| Crystal | Symmetry | System | Method | Remark | Result |
|---|---|---|---|---|---|
| In2F3 | #12 | (110) surface, 8.2 Å thick | r²SCAN | - | conduction band minimum below the vacuum level 3.64 eV |
| Co7Rh3 | #38 | (110) surface, 7.8 Å thick | HISS | doubtful | vacuum work function 4.25 eV |
| InCu3Se4 | #121 | (100) surface, 14.0 Å thick | HSE06 | doubtful: it includes the strain energy of another functional's geometry | γ_surf 0.62 J m⁻² |
| ordered Zn0.2Cd0.8S0.8Se0.2 | #1 | - | PBEsol | - | cell volume per atom 24.0 Å³ per atom |
| ordered Cd0.25Zn0.75Se0.5Te0.5 | #160 | - | PET-OMat-S (machine-learned potential) | - | wavenumber of the lowest-lying optical phonon at the Brillouin zone centre (negative if imaginary) 29.67 cm^-1 |
| Al6ZrSc2 | #191 | hafnium-on-zirconium substitution, 1 in every 6 substituted | PBEsol | - | substitution energy E_sub 0.30 eV |
| H2MnOCl2 | #62 | (100) surface, 8.9 Å thick | HSE12 | - | net magnetization 0.83 μB/atom |
| CoPt2 | P-62m | (10-10) surface, 6.3 Å film | PBEsol+DMFT | - | highest long-lived on-site d-electron moment in the paramagnetic (PM) phase 1.857 μB; largest instantaneous d-shell magnetic moment 2.064 μB |
| PdRuZr2 | #123 | neutral ruthenium antisite on the zirconium site, 32-atom simulation cell | r²SCAN | - | N(E) within ~0.4 eV of EF 0.696 states/eV per atom |
| Ni3CoGe4 | #6 | neutral vacancy on the germanium sublattice (site 3 of 4), 32-atom simulation cell | vdW-DF3-opt2 | - | N(E) within ~0.4 eV of EF 0.460 states/eV per atom |
| TlBaAs | #156 | (11-20) surface, 4.6 Å thick | MGGAC | - | vacuum work function 3.15 eV |
| ordered ZrTe1.5Se0.5 | #8 | - | PBEsol | - | avg. distance from Te to its 6 NNs 3.084 Å; avg. distance from Se to its 6 NNs 2.952 Å |
| PbClBr | #62 | - | HSE06 | - | cell volume per atom 28.9 Å³ per atom |
| cadmium metastannate | #62 | (100) surface, 11.2 Å thick | HSE03 | - | conduction band minimum below the vacuum level 4.89 eV |
| Cd4ZnSTeSe3 | C2 | - | LDA | doubtful: it includes the strain energy of another functional's geometry | formation energy per atom -0.49 eV per atom |
| Zn2Fe | #63 | (010) surface, 13.9 Å thick | PBEsol | - | N(E) within ~0.2 eV of EF 0.617 states/eV per atom; electron spin polarization in an energy window around EF -24.23 %; highest spin magnetic moment among all atomic sites 2.215 μB |
| CoTa4P | #124 | - | r2SCAN+rVV10 | - | N(E) within ~0.4 eV of EF 0.640 states/eV per atom |
| lithium metatitanate | #15 | - | PET-OMat-S+D3(BJ) (machine-learned potential) | - | cell volume per atom 8.5 Å³ per atom |
| AgAu2RhMg4 | #166 | (11-20) surface, 11.3 Å thick | LDA | - | vacuum work function 4.08 eV |
| Al2In5As4Sb3 | #8 | neutral vacancy on the antimony sublattice (next to 1 Al and 3 In), 28-atom host supercell, chemical potentials taken from the elemental phases | vdW-DF2 | doubtful: it includes the strain energy of another functional's geometry | energy of formation 0.87 eV |
| VTiO4 | #12 | - | PET-OMat-S (machine-learned potential) | without LO-TO splitting | maximum zone-center phonon frequency (no LO-TO splitting) 817 cm^-1 |
| ordered In0.75Al0.25Sb | #6 | neutral vacancy on the aluminum sublattice, 32-atom simulation cell | HSE06 | doubtful: the k-mesh, or the interpolation on it, may be too coarse | theoretical widest gap in the density of states around EF 0.539 eV |
| NbO | Pm-3m | Sc substituting for Nb, 1 in 12 | LDA | - | N(E) within ~0.4 eV of EF 0.359 states/eV per atom |
| scandium orthotantalate | #4 | - | HSE06 | - | theoretical band gap Eg 4.67 eV |